GGA-PBEsol gives the band of the Si-O stretch of OH bonded to Ru and Si (one mode per cell) at the reacting site after the step O-Ru(EtCp)* + N2H4 → O-Ru(NHNH2)* + EtCpH (earlier: Ru(EtCp)(dmpd) binds at O-H and loses dmpd as Hdmpd; dmpd = 2,4-dimethylpentadienyl) on hydroxylated α-cristobalite SiO₂(101) (single silanols, 4.9 OH/nm²) (supercell cross-section 1.6 nm²) (remark: not checked against measurements; the product may have lower forms) an I_IR per cell (E ⊥ surface) of 21 km/mol.
rev-vdW-DF2 gives the band of the bend of SiH bonded to three Si (4 modes per cell) beside the reacting site before the step SiH2Cl2(g) → SiH2Cl* + Cl* (at two bonded surface atoms (bare Si and bare Si)) on otherwise H-passivated (110) surface of Si (supercell cross-section 1.3 nm²) (remark: not checked against measurements) an I_IR per cell (E ⊥ surface) of 2.3 km/mol.
GGA-PBEsol gives the band of the antisymmetric deformation of CH3 bonded to N (2 modes per cell) at the reacting site after the step NMe2* → MeN=CH2* + H* (earlier: NMe2 is adsorbed alone) on Mo(110) (clean) (supercell cross-section 1.1 nm²) (remark: not checked against measurements; the product may have lower forms) an I_IR per cell (E ⊥ surface) of 3.7 km/mol.
GGA-PBEsol predicts that the band of the bend of CH bonded to two C and Pt (the 2nd highest in wavenumber of 7 such; one mode per cell) at the reacting site after the step Pt(MeCp)Me3 → Pt(MeCp)Me2* + Me* on Ru(0001), with a quarter layer of O in hcp hollows (2×2) (1.0 nm² cell) (remark: not checked against measurements; the product may have lower forms) has an I_IR per cell (E ⊥ surface) of 0.1 km/mol.
r2SCAN+rVV10 gives the band of the bend of OH bonded to Ga (mixed with the bend of OH bonded to Ga and Hf; the lower in wavenumber of 2 such; one mode per cell) at the reacting site after the step O-HfCl3* + H2O → O-HfCl2(OH)* + HCl (earlier: HfCl4 binds at O-H and loses Cl as HCl) on amorphous InGaZnO₄ with 6.9 OH/nm² (supercell cross-section 1.2 nm²) (remark: not checked against measurements; one small patch, and a learned potential made the glass; other bonds also changed, which the equation doesn't show; the product may have lower forms) an I_IR per cell (E ⊥ surface) of 0.3 km/mol.
GGA-PBEsol predicts that the band of the rock of NH2 bonded to Si (5 modes per cell) at the reacting site before the step N-H* + Hf(NMe2)4 → N-Hf(NMe2)3* + HNMe2 on β-Si₃N₄(0001) functionalized with NH₂ at 6.0/nm² and NH at 6.0/nm² (supercell cross-section 1.5 nm²) (remark: not checked against measurements; rough, from few k-points) has an infrared intensity per cell, sum of the two in-plane polarizations of 720 km/mol.
r2SCAN+rVV10 gives the band of the Al-O stretch of O bonded to two Al and Hf (one mode per cell) at the reacting site after the step HfCl4 → HfCl3* + Cl* on bare α-Al₂O₃(0001) slab (supercell cross-section 1.4 nm²) (remark: not checked against measurements; other bonds also changed, which the equation doesn't show; the product may have lower forms; less sure, as it couples to atoms that were held) an I_IR per cell (E ⊥ surface) of 60 km/mol.